Relaxed structures from a DFT study of the reaction Co* + SiF4(g) → [1 Si in Co's place, with 2 F adsorbed]* + CoF2(g) at a top Co atom (originally bonded to 5 O) on bare CoO(100)

They can include metastable forms and reference structures, such as a clean host or a free molecule. Learned potentials proposed many of the starting structures, and made any amorphous part.

A slab (Co63F2O64Si, net moment 3 μB), relaxed in r2SCAN+rVV10 with the first 32 atoms held:
130
Lattice="11.9444 0 0 2.9861 11.9028 0 0 0 25" pbc="T T F"
Co 1.493 1.45 6.023
Co 4.479 1.45 6.024
Co 7.465 1.45 6.023
Co 10.451 1.45 6.024
O 2.986 2.96 6
O 5.972 2.96 6
O 8.958 2.96 6
O 11.944 2.96 6
Co 1.493 4.425 6.023
Co 4.479 4.425 6.024
Co 7.465 4.425 6.024
Co 10.452 4.425 6.024
O 2.986 5.935 6
O 5.972 5.935 6
O 8.958 5.935 6
O 11.944 5.935 6
Co 4.479 7.401 6.023
Co 7.465 7.401 6.024
Co 10.451 7.401 6.024
Co 13.438 7.401 6.024
O 2.986 8.911 6
O 5.972 8.911 6
O 8.958 8.911 6
O 11.944 8.911 6
Co 4.479 10.377 6.023
Co 7.465 10.377 6.024
Co 10.451 10.377 6.023
Co 13.438 10.377 6.024
O 2.986 11.887 6
O 5.972 11.887 6
O 8.958 11.887 6
O 11.944 11.887 6
Co 2.979 0.026 8.105
Co 5.973 0.025 8.097
Co 8.963 0.023 8.101
Co 11.943 0.02 8.11
O 1.483 1.515 8.135
O 4.474 1.511 8.119
O 7.462 1.51 8.12
O 10.46 1.517 8.134
Co 2.981 2.994 8.098
Co 5.974 2.997 8.095
Co 8.961 2.998 8.099
Co 11.942 2.993 8.128
O 1.468 4.469 8.115
O 4.488 4.475 8.099
O 7.471 4.486 8.113
O 10.471 4.49 8.131
Co 2.979 5.982 8.054
Co 5.982 5.978 8.085
Co 8.959 5.98 8.098
Co 11.945 5.977 8.121
O 4.502 7.486 8.088
O 7.47 7.484 8.107
O 10.452 7.466 8.141
O 13.409 7.473 8.107
Co 2.978 8.943 8.097
Co 8.966 8.947 8.107
Co 11.945 8.944 8.111
Co 5.974 8.959 8.096
O 4.477 10.446 8.126
O 7.466 10.444 8.127
O 10.454 10.437 8.128
O 13.438 10.442 8.122
O 3.003 6.02 10.075
O 2.984 0.026 10.225
O 8.961 0.003 10.208
O 11.94 0.016 10.237
O 5.969 0.055 10.212
Co 4.477 1.527 10.225
Co 7.471 1.516 10.224
Co 10.457 1.522 10.246
O 2.985 2.992 10.208
O 5.948 3.031 10.217
O 8.943 2.98 10.191
Co 1.51 4.533 10.21
Co 4.452 4.529 10.174
Co 7.461 4.504 10.222
Co 10.427 4.49 10.214
O 5.985 5.997 10.173
O 8.913 6.015 10.186
Co 4.457 7.452 10.179
Co 7.457 7.493 10.214
O 2.983 8.949 10.197
O 5.95 8.947 10.228
O 11.979 8.913 10.238
O 8.96 8.965 10.227
Co 4.472 10.44 10.237
Co 10.451 10.447 10.22
Co 13.434 10.427 10.233
Co 7.473 10.466 10.221
Co 1.479 1.527 10.257
O 11.963 3.012 10.348
O 11.951 5.967 10.284
Co 10.473 7.436 10.274
Co 13.457 7.407 10.258
O 10.25 4.579 12.191
O 1.923 4.742 12.175
O 4.364 4.76 12.233
Co 11.942 0.008 12.322
Co 2.987 0.1 12.325
Co 5.979 0.118 12.326
Co 8.953 0.064 12.314
O 10.424 1.476 12.346
O 7.484 1.552 12.342
Co 5.997 3.031 12.261
Co 3.031 3.074 12.284
Co 8.931 3.069 12.323
O 7.383 4.514 12.326
Co 5.988 6.046 12.265
Co 8.929 6.073 12.298
O 13.703 7.206 12.34
O 4.276 7.255 12.256
Co 2.957 8.932 12.273
Co 8.973 9.029 12.316
Co 11.854 9.017 12.278
Co 6.056 9.079 12.27
O 4.487 10.385 12.342
O 13.406 10.38 12.338
O 7.488 10.546 12.331
O 10.428 10.518 12.318
O 1.499 1.485 12.368
O 4.493 1.619 12.365
O 10.471 7.546 12.36
O 7.426 7.558 12.352
Co 11.892 2.904 12.455
Co 12.007 5.735 12.495
Si 3.061 6.001 12.548
F 12.07 4.21 13.87
F 3.101 5.947 14.157

A slab (Co63F2O64Si, net moment 3 μB), relaxed in r2SCAN+rVV10 with the first 32 atoms held:
130
Lattice="11.9444 0 0 2.9861 11.9028 0 0 0 25" pbc="T T F"
Co 1.493 1.45 6.023
Co 4.479 1.45 6.024
Co 7.465 1.45 6.023
Co 10.451 1.45 6.024
O 2.986 2.96 6
O 5.972 2.96 6
O 8.958 2.96 6
O 11.944 2.96 6
Co 1.493 4.425 6.023
Co 4.479 4.425 6.024
Co 7.465 4.425 6.024
Co 10.452 4.425 6.024
O 2.986 5.935 6
O 5.972 5.935 6
O 8.958 5.935 6
O 11.944 5.935 6
Co 4.479 7.401 6.023
Co 7.465 7.401 6.024
Co 10.451 7.401 6.024
Co 13.438 7.401 6.024
O 2.986 8.911 6
O 5.972 8.911 6
O 8.958 8.911 6
O 11.944 8.911 6
Co 4.479 10.377 6.023
Co 7.465 10.377 6.024
Co 10.451 10.377 6.023
Co 13.438 10.377 6.024
O 2.986 11.887 6
O 5.972 11.887 6
O 8.958 11.887 6
O 11.944 11.887 6
Co 0.005 0.022 8.112
Co 2.988 0.026 8.112
Co 5.97 0.02 8.1
Co 8.964 0.026 8.099
O 1.49 1.52 8.133
O 4.482 1.52 8.115
O 7.459 1.51 8.116
O 10.457 1.511 8.13
Co 2.991 2.993 8.101
Co 5.977 2.997 8.098
Co 8.952 2.994 8.102
Co 11.94 2.984 8.122
O 1.488 4.488 8.104
O 4.48 4.505 8.112
O 7.457 4.486 8.12
O 10.469 4.469 8.112
Co 2.988 5.978 8.07
Co 5.978 5.979 8.11
Co 8.954 5.97 8.087
Co 11.934 5.97 8.104
O 4.471 7.48 8.118
O 7.437 7.481 8.11
O 10.453 7.459 8.116
O 13.44 7.454 8.122
Co 8.968 8.949 8.099
Co 11.942 8.949 8.094
Co 2.981 8.963 8.092
Co 5.973 8.967 8.117
O 4.487 10.443 8.136
O 7.464 10.443 8.129
O 10.461 10.449 8.105
O 13.442 10.441 8.112
O 8.943 5.971 10.14
O 2.994 0.043 10.222
O 5.971 0.047 10.207
O 8.967 0.008 10.211
O 11.943 0.012 10.228
Co 4.48 1.517 10.23
Co 7.468 1.51 10.228
O 3.008 3.018 10.197
O 5.96 3.012 10.224
O 8.926 2.973 10.192
Co 1.465 4.44 10.169
Co 4.54 4.494 10.216
Co 7.442 4.523 10.249
Co 10.427 4.476 10.198
O 5.952 6.009 10.247
O 11.961 5.954 10.22
Co 4.535 7.51 10.197
Co 7.496 7.483 10.196
Co 13.409 7.455 10.21
O 2.96 8.934 10.187
O 11.963 8.949 10.191
O 9.02 8.976 10.178
Co 13.44 10.442 10.225
Co 10.454 10.46 10.208
Co 1.487 1.514 10.258
Co 10.448 1.513 10.253
O 11.938 2.984 10.323
O 3.02 5.951 10.27
Co 10.478 7.429 10.253
O 5.987 8.976 10.295
Co 4.492 10.437 10.26
Co 7.479 10.439 10.253
Si 2.983 5.971 12.006
O 10.244 4.539 12.184
O 1.84 4.682 12.156
O 4.111 7.267 12.181
O 7.672 7.534 12.182
Co 11.867 9.018 12.233
Co 0.013 0.016 12.328
Co 2.982 0.09 12.326
Co 5.975 0.111 12.323
Co 8.954 0.063 12.319
O 4.507 1.638 12.348
O 7.476 1.557 12.329
Co 3.027 3.056 12.314
Co 5.997 3.065 12.315
Co 8.901 3.074 12.303
O 7.327 4.54 12.344
Co 8.953 6.044 12.275
O 13.629 7.118 12.286
O 10.587 7.494 12.33
Co 2.953 8.916 12.259
Co 9.022 9.01 12.3
O 4.479 10.449 12.333
O 13.421 10.355 12.334
O 7.491 10.547 12.333
O 10.435 10.521 12.326
O 1.512 1.527 12.357
O 10.437 1.46 12.357
O 4.278 4.816 12.358
Co 11.878 2.934 12.474
Co 11.965 5.766 12.5
Co 5.944 6.207 12.516
Co 6.059 9.055 12.486
F 12.037 4.239 13.903
F 5.876 7.726 13.899

A slab (Co63F2O64Si, net moment 3 μB), relaxed in r2SCAN+rVV10 with the first 32 atoms held:
130
Lattice="11.9444 0 0 2.9861 11.9028 0 0 0 25" pbc="T T F"
Co 1.493 1.45 6.023
Co 4.479 1.45 6.024
Co 7.465 1.45 6.023
Co 10.451 1.45 6.024
O 2.986 2.96 6
O 5.972 2.96 6
O 8.958 2.96 6
O 11.944 2.96 6
Co 1.493 4.425 6.023
Co 4.479 4.425 6.024
Co 7.465 4.425 6.024
Co 10.452 4.425 6.024
O 2.986 5.935 6
O 5.972 5.935 6
O 8.958 5.935 6
O 11.944 5.935 6
Co 4.479 7.401 6.023
Co 7.465 7.401 6.024
Co 10.451 7.401 6.024
Co 13.438 7.401 6.024
O 2.986 8.911 6
O 5.972 8.911 6
O 8.958 8.911 6
O 11.944 8.911 6
Co 4.479 10.377 6.023
Co 7.465 10.377 6.024
Co 10.451 10.377 6.023
Co 13.438 10.377 6.024
O 2.986 11.887 6
O 5.972 11.887 6
O 8.958 11.887 6
O 11.944 11.887 6
Co 0.008 0.014 8.109
Co 2.981 0.027 8.092
Co 5.978 0.029 8.092
Co 8.959 0.012 8.1
O 1.481 1.525 8.106
O 4.479 1.521 8.11
O 7.479 1.521 8.108
O 10.457 1.505 8.121
Co 2.983 2.995 8.095
Co 5.973 3 8.096
Co 8.964 2.997 8.1
Co 11.94 2.999 8.096
O 1.496 4.508 8.112
O 4.462 4.498 8.107
O 7.468 4.49 8.122
O 10.449 4.48 8.116
Co 2.992 5.986 8.1
Co 5.968 5.974 8.092
Co 8.96 5.972 8.105
Co 11.932 5.977 8.094
O 4.472 7.466 8.124
O 7.47 7.473 8.128
O 10.442 7.47 8.119
O 13.447 7.458 8.121
Co 5.968 8.95 8.126
Co 8.958 8.95 8.126
Co 11.942 8.948 8.1
Co 2.994 8.96 8.096
O 4.487 10.441 8.125
O 7.472 10.437 8.121
O 10.444 10.432 8.124
O 13.439 10.436 8.117
O 0.005 0.018 10.228
O 8.974 0 10.206
O 2.958 0.072 10.167
O 6.008 0.074 10.174
Co 1.48 1.523 10.218
Co 4.484 1.518 10.225
Co 7.491 1.508 10.205
Co 10.453 1.488 10.219
O 2.977 3 10.193
O 5.964 3.018 10.196
O 8.971 2.99 10.221
O 11.949 3.003 10.216
Co 1.503 4.505 10.191
Co 4.449 4.497 10.211
Co 7.462 4.495 10.228
Co 10.455 4.486 10.232
O 5.928 5.947 10.175
O 8.974 5.957 10.213
O 11.926 5.972 10.187
Co 7.444 7.47 10.216
Co 10.434 7.473 10.245
Co 13.459 7.464 10.196
O 11.944 8.933 10.202
O 2.992 8.962 10.195
Co 10.431 10.437 10.239
Co 13.446 10.426 10.23
Co 7.468 10.456 10.191
Co 4.487 7.489 10.26
O 5.973 8.954 10.271
O 8.953 8.952 10.308
Co 4.522 10.429 10.268
O 2.996 5.993 10.397
O 1.665 4.697 12.213
O 7.358 7.309 12.214
O 13.571 7.264 12.219
O 7.45 10.754 12.152
Co 0.042 -0.001 12.322
Co 8.977 0.006 12.321
Co 2.96 0.15 12.292
Co 5.999 0.093 12.31
O 7.514 1.489 12.347
O 1.476 1.591 12.348
O 4.504 1.683 12.327
Co 11.871 2.942 12.273
Co 6.067 2.96 12.251
Co 8.974 2.975 12.323
Co 2.985 3.09 12.308
O 7.447 4.432 12.313
O 10.484 4.455 12.341
O 4.242 4.732 12.262
Co 5.881 5.981 12.269
Co 8.918 5.99 12.295
Co 11.93 5.979 12.278
O 4.189 7.273 12.303
Co 3.05 8.951 12.282
Co 11.925 8.982 12.262
O 4.527 10.443 12.345
O 13.446 10.366 12.327
O 10.468 10.466 12.323
O 10.453 1.451 12.353
Si 2.938 6.006 12.38
O 10.485 7.474 12.362
Co 9.026 8.976 12.485
Co 6.375 9.103 12.545
F 2.874 5.966 14.014
F 7.804 9.057 14.01

A slab (Co63F2O64Si, net moment 3 μB), relaxed in r2SCAN+rVV10 with the first 32 atoms held:
130
Lattice="11.9444 0 0 2.9861 11.9028 0 0 0 25" pbc="T T F"
Co 1.493 1.45 6.023
Co 4.479 1.45 6.024
Co 7.465 1.45 6.023
Co 10.451 1.45 6.024
O 2.986 2.96 6
O 5.972 2.96 6
O 8.958 2.96 6
O 11.944 2.96 6
Co 1.493 4.425 6.023
Co 4.479 4.425 6.024
Co 7.465 4.425 6.024
Co 10.452 4.425 6.024
O 2.986 5.935 6
O 5.972 5.935 6
O 8.958 5.935 6
O 11.944 5.935 6
Co 4.479 7.401 6.023
Co 7.465 7.401 6.024
Co 10.451 7.401 6.024
Co 13.438 7.401 6.024
O 2.986 8.911 6
O 5.972 8.911 6
O 8.958 8.911 6
O 11.944 8.911 6
Co 4.479 10.377 6.023
Co 7.465 10.377 6.024
Co 10.451 10.377 6.023
Co 13.438 10.377 6.024
O 2.986 11.887 6
O 5.972 11.887 6
O 8.958 11.887 6
O 11.944 11.887 6
Co 2.985 5.972 8.034
Co 2.978 0.029 8.104
Co 5.97 0.019 8.094
Co 8.964 0.024 8.096
Co 11.95 0.031 8.108
O 1.493 1.522 8.139
O 4.467 1.506 8.125
O 7.47 1.499 8.1
O 10.472 1.521 8.134
Co 2.977 3.009 8.112
Co 5.971 2.991 8.092
Co 8.962 2.999 8.091
Co 11.952 3.005 8.131
O 1.454 4.476 8.117
O 4.483 4.465 8.119
O 7.466 4.49 8.107
O 10.472 4.499 8.123
Co 5.968 5.968 8.098
Co 8.957 5.983 8.092
Co 11.955 5.98 8.127
O 4.506 7.49 8.092
O 7.462 7.476 8.113
O 10.466 7.464 8.144
O 13.41 7.487 8.099
Co 2.984 8.941 8.103
Co 8.96 8.939 8.109
Co 11.946 8.949 8.11
Co 5.965 8.952 8.101
O 4.467 10.445 8.125
O 7.454 10.434 8.128
O 10.453 10.426 8.127
O 13.445 10.444 8.127
O 2.99 6.028 10.004
O 0.014 0.04 10.243
O 2.978 0.021 10.219
O 5.982 0.017 10.193
O 8.962 0.011 10.197
Co 4.472 1.526 10.229
Co 7.47 1.5 10.201
Co 10.466 1.539 10.238
O 2.966 3.038 10.249
O 5.982 2.979 10.172
O 8.952 2.963 10.169
Co 7.473 4.485 10.207
Co 10.441 4.499 10.19
O 5.963 5.983 10.202
O 8.925 6.013 10.166
Co 4.424 7.417 10.216
Co 13.45 7.439 10.242
Co 7.429 7.471 10.224
O 2.981 8.947 10.23
O 5.904 8.925 10.238
O 8.943 8.94 10.223
Co 10.455 10.431 10.22
Co 4.477 10.456 10.228
Co 7.469 10.456 10.213
Co 13.434 10.46 10.222
Co 1.495 1.558 10.262
O 11.989 3.065 10.341
Co 4.473 4.515 10.252
Co 1.572 4.572 10.256
O 11.985 5.995 10.333
Co 10.469 7.439 10.269
O 11.985 8.924 10.26
O 10.256 4.558 12.158
Co 2.981 0.114 12.319
Co 5.972 0.083 12.297
Co 8.954 0.08 12.304
Co 11.947 0.107 12.326
O 4.46 1.501 12.316
O 7.481 1.532 12.331
O 10.418 1.526 12.336
Co 6.068 2.988 12.28
Co 3.114 3.137 12.35
Co 8.938 3.07 12.294
O 4.683 4.347 12.32
O 7.484 4.547 12.288
O 2.045 5 12.276
Co 5.915 5.938 12.301
Co 8.877 6.056 12.282
O 4.139 7.127 12.323
Co 8.969 8.999 12.304
Co 11.882 9.011 12.317
Co 2.963 9.14 12.276
Co 6.08 9.085 12.253
O 7.516 10.501 12.319
O 10.448 10.473 12.312
O 13.42 10.51 12.334
O 1.503 1.568 12.372
Co 11.887 2.948 12.427
O 7.341 7.521 12.352
O 10.443 7.491 12.363
O 4.522 10.424 12.364
Co 11.845 5.789 12.498
O 13.531 7.552 12.487
Si 2.737 6.384 12.805
F 12.094 4.277 13.826
F 2.889 6.241 14.383
